Calculated properties

tetragonal Ti2Ag3 (I4/mmm), at a pressure of 5 GPa / r²SCAN / density of states within about 0.2 eV of the Fermi level 0.596 states/eV per atom / spin polarisation near the Fermi level -0.25 % / largest spin moment on one atom 0.885 μB
hexagonal Ti4AlC2S (P-6m2) / GGA-PBEsol / density of states within about 0.2 eV of the Fermi level 0.288 states/eV per atom
tetragonal CrPt4AuP (P4/mmm), same cell size and shape as CrPt4CoP / r²SCAN / density of states within about 0.2 eV of the Fermi level 0.606 states/eV per atom / spin polarisation near the Fermi level 66.31 % / shear modulus (Hill average) 71.74 GPa / Young's modulus (Hill average) 198.3 GPa / elastic constant C11 347.0 GPa / elastic constant C12 281.5 GPa
monoclinic Al3AsSb2 (Cm), same cell size and shape as Ga3AsSb2 / GGA-PBEsol / density of states within about 0.2 eV of the Fermi level 0.387 states/eV per atom
orthorhombic Ni3Co3Ga2 (Pmmm), biaxially strained by +3.6% in the (001) plane, cell otherwise fixed / TASK / density of states within about 0.2 eV of the Fermi level 0.908 states/eV per atom / spin polarisation near the Fermi level -59.47 % / largest spin moment on one atom 1.911 μB
tetragonal Pd2Ag (I4/mmm) / HSE / density of states within about 0.2 eV of the Fermi level 0.372 states/eV per atom / mean Fermi velocity 8.708 10⁵ m/s
tetragonal Pb4HgTe5 (I4/mmm), -2% isotropic strain within the (001) plane / r²SCAN / density of states within about 0.2 eV of the Fermi level 0.280 states/eV per atom / energy relative to the unstrained cell 9.409 meV/atom / mean in-plane stress, positive in tension -1.929 GPa
tetragonal HfNi2Al5 (I4/mmm), -1.5% isotropic strain within the (001) plane / vdW-DF3-opt1 / density of states within about 0.2 eV of the Fermi level 0.284 states/eV per atom / energy relative to the unstrained cell 5.185 meV/atom / mean in-plane stress, positive in tension -3.904 GPa
Mn2Ir (C2/m) / GGA-PBEsol / density of states within about 0.2 eV of the Fermi level 0.989 states/eV per atom
tetragonal VCr5Sn2 (P-4m2) / r²SCAN / density of states within about 0.2 eV of the Fermi level 0.852 states/eV per atom
NbO (P4/nmm) / LAK / density of states within about 0.2 eV of the Fermi level 0.736 states/eV per atom / mean Fermi velocity 3.115 10⁵ m/s
FeGaSi (C2/m) / BEEF-vdW / density of states within about 0.2 eV of the Fermi level 0.585 states/eV per atom / spin polarisation near the Fermi level -11.10 % / largest spin moment on one atom 0.425 μB
tetragonal Co2PtPdSi2 (P-4m2) / rSCAN / density of states within about 0.2 eV of the Fermi level 0.512 states/eV per atom
hexagonal SrCuGa (P63/mmc) / HSEsol / density of states within about 0.2 eV of the Fermi level 0.655 states/eV per atom
orthorhombic YLuAu2In4 (Amm2), same cell size and shape as YLuNi2In4 / HSE / density of states within about 0.2 eV of the Fermi level 0.291 states/eV per atom
hexagonal Zr3Co2Cu3 (P-62m) / GGA-PBEsol / density of states within about 0.2 eV of the Fermi level 0.962 states/eV per atom
tetragonal TiTa7 (P4/mmm) / GGA-PBEsol / density of states within about 0.2 eV of the Fermi level 1.522 states/eV per atom
LaPt2Ge2 (P4/nmm) / optB88-vdW / density of states within about 0.2 eV of the Fermi level 0.542 states/eV per atom
Au5Al3 (Cmmm) / HSE12s+SOC / density of states within about 0.2 eV of the Fermi level 0.176 states/eV per atom
tetragonal Sc5PdIn4 (P4/mmm), same cell size and shape as Sc5PdGe4 / HISS / density of states within about 0.2 eV of the Fermi level 0.405 states/eV per atom
orthorhombic TiIr2 (Cmcm) / HSE / density of states within about 0.2 eV of the Fermi level 0.723 states/eV per atom
tetragonal Ti2NiZn5 (I4/mmm), +1% isotropic strain within the (110) plane / HSE / density of states within about 0.2 eV of the Fermi level 0.475 states/eV per atom / energy relative to the unstrained cell 1.164 meV/atom / mean in-plane stress, positive in tension 1.364 GPa
orthorhombic TaMo3 (Immm) / HSE / density of states within about 0.2 eV of the Fermi level 0.347 states/eV per atom
VReSe4 (Cm), at 4 GPa / HSE06+D3(BJ) / density of states within about 0.2 eV of the Fermi level 0.224 states/eV per atom
cubic MoPtPdCu (F-43m), same cell size and shape as CoPtPdCu / HSE / density of states within about 0.2 eV of the Fermi level 0.819 states/eV per atom / mean Fermi velocity 3.233 10⁵ m/s
BaAg2Pd (Cmcm), +1.6% biaxial strain in the (100) plane / GGA-PBEsol / density of states within about 0.2 eV of the Fermi level 0.373 states/eV per atom / energy relative to the unstrained cell 1.857 meV/atom / mean in-plane stress, positive in tension 0.926 GPa
ZrNbO4 (I-4m2) / SCAN / density of states within about 0.2 eV of the Fermi level 0.762 states/eV per atom
cubic MnFeRhGe (F-43m) / GGA-PBEsol / density of states within about 0.2 eV of the Fermi level 0.638 states/eV per atom / mean Fermi velocity 1.789 10⁵ m/s / spin polarisation near the Fermi level 89.10 % / shear modulus (Hill average) 91.47 GPa / Young's modulus (Hill average) 242.3 GPa / elastic constant C11 310.2 GPa
CoNi4 (I4/m), +1.5% shear strain between [110] and [001] / HSE / density of states within about 0.2 eV of the Fermi level 0.281 states/eV per atom / spin polarisation near the Fermi level -32.04 % / largest spin moment on one atom 2.134 μB
rhombohedral Sc4RhCu2In (R-3m) / GGA-PBEsol / density of states within about 0.2 eV of the Fermi level 0.660 states/eV per atom
TaRh2Al5 (I4/mmm) / MS-PBEl / density of states within about 0.2 eV of the Fermi level 0.167 states/eV per atom
CuO2F (C2221), -1% biaxial strain in the (001) plane / rev-vdW-DF2 / density of states within about 0.2 eV of the Fermi level 0.178 states/eV per atom / energy relative to the unstrained cell 1.144 meV/atom / mean in-plane stress, positive in tension -1.239 GPa